Computed values

IrNi5Cu2Al8 (space group Cmmm), -2.4% uniaxial strain along [100]
functional: DFT-PBEsol
maximum distance from Ni to its first-shell neighbors: 2.523 Å
mean transverse normal strain: 0.987 %

NiRu₃ (space group Cmc2₁), -2% strain applied along the [001] axis
functional: DFT-PBE
calculated band-gap energy: 0.00 eV

ordered Si₀.₇₅Ge₀.₂₅ (space group P4̄m2)
functional: DFT-PBE
K0: 82 GPa

BAlNP (space group R3m)
functional: HSE06@PBE
calculated band-gap energy: 1.55 eV

cadmium gallium oxide (space group Fd3̄m), fixed CdIn₂O₄ cell
functional: DFT-PBE
average distance from each atom to its closest neighbor: 2.190 Å
average of the 6 shortest interatomic distances from the Ga site: 2.165 Å

iron sesquisulfide (space group R3̄c)
functional: DFT-PBEsol
cell length a: 5.764 Å
lattice parameter c: 13.71 Å
mass density: 5.249 g/cm3
average distance from each atom to its closest neighbor: 2.212 Å
lab value: Fe2S3 (cubic): density = 4.246 g/cm³

Pb2ZrTiO6 (space group I4mm), +1% biaxial strain in the (100) plane
functional: DFT-PBEsol
lattice parameter c: 8.380 Å
mass density: 7.985 g/cm3
average distance from each atom to its closest neighbor: 2.050 Å
smallest first-neighbour distance of titanium: 1.820 Å
maximum distance from Ti to its first-shell neighbors: 2.230 Å
ε⊥ (normal to the (100) plane): -0.701 %

BaSb₂ (space group Pa3̄)
functional: SCAN
near-Fermi-level density of states (DOS, window half-width ≈ 0.4 eV): 1.307 states/eV per atom